Computed values

| formula | method | interfacial energy γ [J/m²] |
|---|---|---|
| Zn contact to Si(110) | r2SCAN | 0.852 |
| Ba on Ge(111) | r2SCAN | -1.54 |